Calculated properties

We ran vdW-DF3-opt2 on Si39P2Se40S39 in P1 and found that its formation energy from the elements is -0.5 eV atom⁻¹. We ran DFT-r2SCAN on IrZr in P2_1/m and found that its formation energy from the elements is -0.9 eV atom⁻¹. When Cd3SiO5 in R3m is calculated with G0W0 with spin-orbit coupling, the computed VBM–CBM gap is 1.9 eV. When the (010) face of Sr10As2Se7 in P-1 is calculated with DFT-r2SCAN, the ionization energy is 2.9 eV. When the (01-12) face of Sc2BiYS6 in R3 is calculated with DFT-r2SCAN, the E_surf is 0.5 J/m^2. When the (110) face of Be2Mo in I4/mmm is calculated with DFT-r2SCAN, the E_surf is 2.3 J/m^2. We ran DFT-r2SCAN on CaSrRbNF2 in P3m1 and found that its bulk modulus B_0 is 54 GPa. When TiLa2N3 in Immm is calculated with DFT-r2SCAN, the density is 6.43 g cm⁻³, the formation energy with respect to competing phases is 107 meV/atom and the cohesion energy is 6.04 eV atom⁻¹. When Sn2AlPd2NiHf3Li in Imm2 is calculated with DFT-r2SCAN, the formation energy from the elements is -0.7 eV atom⁻¹. When Mg2TiVRh4 in Fd-3m is calculated with DFT-PBEsol, the modulus of rigidity is 58 GPa and the E is 157 GPa. We ran DFT-r2SCAN on V12Li5O30 in Amm2 and found that its density is 3.13 g cm⁻³, its formation energy with respect to competing phases is 36 meV/atom and its cohesion energy is 5.71 eV atom⁻¹. When a neutral scandium monovacancy in ScSiS3 in C2/m (Sc-rich limit) is calculated with DFT-r2SCAN, the ΔE_f is 7.5 eV. When Ti3BO in Cmcm is calculated with DFT-r2SCAN, the modulus of rigidity is 115 GPa and the E is 288 GPa. When Al2Hf12Ge26O84As2 in P1 is calculated with DFT-r2SCAN, the formation energy from the elements is -2.3 eV atom⁻¹. When the (0001) face of NbAsS2 in P-3m1 is calculated with DFT-r2SCAN, the work function φ is 6.2 eV. When La6SiTe5 in P-3m1 is calculated with r²SCAN+D4, the computed VBM–CBM gap is 0.0 eV. When the (101) surface of Fe3Al2 in Pmmm is calculated with DFT-r2SCAN, the work function φ is 4.7 eV. When Rh2Ni3O6 in C2/m is calculated with r²SCAN+U, the modulus of rigidity is 83 GPa and the E is 217 GPa. We ran DFT-r2SCAN on AlMgRbP2 in P2_1/c and found that its computed VBM–CBM gap is 2.0 eV. When YGe in Pnma is calculated with DFT-r2SCAN, the modulus of rigidity is 63 GPa and the E is 151 GPa. We ran r²SCAN+D4 on Ho3N2 in P-3m1 and found that its formation energy from the elements is -1.6 eV atom⁻¹. When V3Ni10Zn in C2/m is calculated with DFT-HSE06, the computed VBM–CBM gap is 0.0 eV. When Ti(CN2)2 in Pn-3m is calculated with DFT-r2SCAN, the cell volume per atom is 26 Å^3/atom. When ZnMg2O3 in C2/m is calculated with DFT-r2SCAN, the conduction-band density of states effective mass is 0.33 m0, the hole density-of-states effective mass is 3.21 m0, the minimum energy separation to the next conduction band for states near the CBM is 3.74 eV, the lightest principal electron mass is 0.33 m0, the effective electron mass m_n* in the direction of largest mass is 0.34 m0 and the splitting between the spin-up and spin-down conduction band minima is 0.00 eV.